NaMoAl2F6 in Fm-3m | MVS | max. atomic spin moment ms: 2.582 Bohr magnetons
hexagonal TlCoCl3 (thallium cobalt trichloride) in P63/mmc, -2.4% (10-10) biaxial strain | DFT (r2SCAN) | max. atomic spin moment ms: 2.597 Bohr magnetons
tetragonal Gd3HfO in P-4m2 | hybrid DFT (HSE06) | max. atomic spin moment ms: 7.152 Bohr magnetons
MoF3 in R-3c | DFT (r2SCAN) (remark: not the ground state) | max. atomic spin moment ms: 2.020 Bohr magnetons [experimental value: ordered moment 3 μB (distorted ReO3 type, for Mo)]
tetragonal NaFeI4 in I-4 | DFT-PBEsol | max. atomic spin moment ms: 3.541 Bohr magnetons
hexagonal NdHI2 in P63/mmc, cell parameters taken from LaHI2 | HSE12s | max. atomic spin moment ms: 2.865 Bohr magnetons
rhombohedral RbCrF6 in R-3, -3.6% biaxial strain in (0001), no Poisson relaxation | LDA+U | max. atomic spin moment ms: 1.067 Bohr magnetons | mean in-plane stress σ∥ (positive = tensile): -4.179 GPa
K2MoOF5 in I4mm | DFT-PBEsol | max. atomic spin moment ms: 0.503 Bohr magnetons